r2SCAN on r2SCAN+rVV10 geometries run on am-SiO₂ with a surface OH concentration of 4.1 per nm², F atom (in a molecule with no bond to the surface; bonded to H; accepting an H bond from O, donating an H bond to O) of intact adsorbed HF, θ = 0.69 nm⁻² (remark: one small patch, and a learned potential made the glass; the surface is metastable, as it has a lower form) finished: F Bader charge (ground state) = -0.80 e, F Bader charge (core-hole state, incl. hole charge) = -0.01 e, ΔN_Bader of the adsorbate (core-hole state minus ground state, overestimates charge transfer) = 0.13
r2SCAN on r2SCAN+rVV10 geometries run on bare monoclinic HfO2(-111), F atom (bonded to 2 Hf of the surface) of reacted F2 (split into 2 × F (on Hf)), coverage 0.76 per nm² (remark: other products may be lower) finished: F Bader charge (ground state) = -0.75 e, F Bader charge (core-hole state, incl. hole charge) = 0.00 e, ΔN_Bader of the adsorbate (core-hole state minus ground state, overestimates charge transfer) = 0.24
r2SCAN on r2SCAN+rVV10 geometries run on Si(111) surface with each outermost Si atom capped by one H atom, F atom (in C5H3F6O2; bonded to C; one of 6 alike) of reacted hexafluoroacetylacetone (enol) (turned into C5H3F6O2 (with H from the slab, on Si)), θ = 0.87 nm⁻² (remark: other products may be lower) finished: F Bader charge (ground state) = -0.66 e, F Bader charge (core-hole state, incl. hole charge) = 0.07 e, ΔN_Bader of the adsorbate (core-hole state minus ground state, overestimates charge transfer) = 0.07, full span of initial-state F 1s XPS shifts within the set of like atoms (highest − lowest) = 0.30 eV
r2SCAN on r2SCAN+rVV10 geometries run on am-Al₂O₃ with a surface OH concentration of 7.2 per nm², F atom (bonded to C, and to Al of the surface) of intact adsorbed CH2F2, θ = 0.90 nm⁻² (remark: one small patch, and a learned potential made the glass; the surface is metastable, as it has a lower form) finished: F Bader charge (ground state) = -0.70 e, F Bader charge (core-hole state, incl. hole charge) = 0.02 e, ΔN_Bader of the adsorbate (core-hole state minus ground state, overestimates charge transfer) = 0.09
r2SCAN on r2SCAN+rVV10 geometries run on O(2×1)/Mo(110) with threefold-hollow adsorption at θ_O = 0.5, F atom (bonded to Hf, and to Mo of the surface; one of 2 alike) of intact adsorbed HfF4, θ = 0.89 nm⁻² finished: F Bader charge (ground state) = -0.74 e, F Bader charge (core-hole state, incl. hole charge) = -0.03 e, ΔN_Bader of the adsorbate (core-hole state minus ground state, overestimates charge transfer) = 0.28, full span of initial-state F 1s XPS shifts within the set of like atoms (highest − lowest) = 0.30 eV